Calculated properties

| formula | space group | case | functional | remark | result |
|---|---|---|---|---|---|
| In2HgCu2S5 | #8 | - | HISS | - | theoretical band gap 1.22 eV |
| Ag2TaNbO6 | P4/mmm | - | HSE06 | - | calculated density 7.866 g/cc; ⟨d_NN⟩ 2.139 angstrom; mean nearest-neighbour (NN) distance of tantalum for a coordination number of 6 1.979 angstrom; mean nearest-neighbour (NN) distance of niobium for a coordination number of 6 1.975 angstrom |
| AuNi3Hf4 | #6 | - | LDA | - | D(E) averaged from about 0.4 eV below to about 0.4 eV above E_F 0.765 states/eV per atom |
| FeSrB | #129 | - | HSE06 | - | D(E) averaged from about 0.2 eV below to about 0.2 eV above E_F 0.359 states/eV per atom; spin polarization near the Fermi level 9.88 %; largest single-site spin moment (m_max) 1.445 μB |
| KAgF6 | R-3m | - | r2SCAN | - | lattice constant a 7.542 angstrom; unit-cell edge length c 7.136 angstrom |
| InAu5Ge | #123 | neutral indium vacancy (V(In)), 28 atoms/cell | r²SCAN+SOC | - | D(E) averaged from about 0.4 eV below to about 0.4 eV above E_F 0.345 states/eV per atom |
| Si2GeSn | I212121 | neutral Si-on-Ge antisite, 32-atom cell, from the pure elements | r2SCAN | - | energy of formation 0.12 eV |
| Mg4CaSrAs2P2 | #65 | - | TPSS | - | enthalpy of formation -0.87 eV atom⁻¹ |
| NiPdPtFe (11-20) | #160 | 4.0 Å thin film | PBEsol | - | D(E) averaged from about 0.2 eV below to about 0.2 eV above E_F 1.293 states/eV per atom; spin polarization near the Fermi level -64.79 %; largest single-site spin moment (m_max) 3.039 μB |
| Ru5V3 (100) | #55 | 13.0 Å thin film | HSE06 | doubtful: it includes the strain energy of another functional's geometry | γ_surf 3.37 J/m² |
| GaPt2Mg4Si (11-20) | #187 | 4.3 Å thin film | r2SCAN | - | γ_surf 1.18 J/m² |
| Sn2Ca6O (111) | #225 | 16.9 Å thin film | PBEsol+D3(BJ) | doubtful: it includes the strain energy of another functional's geometry | γ_surf 1.17 J/m² |
| Pd7Ag | Fm-3m | neutral Ag-on-Pd antisite (next to 12 Pd), 32-atom cell, Ag-rich | PBEsol | doubtful | energy of formation 0.00 eV |
| NiCoGe (100) | #26 | 9.4 Å thin film | PBEsol+DMFT | - | theoretical band gap 0.00 eV |
| InAg2Mg2 | - | film with its surfaces parallel to the (100) planes, roughly 8 angstroms thick, using the ordered phase's crystallographic axes | HSE06 | - | D(E) averaged from about 0.2 eV below to about 0.2 eV above E_F 0.357 states/eV per atom |
| AgPS (100) | #62 | 17.7 Å thin film | HISS | - | ionisation energy 5.27 eV |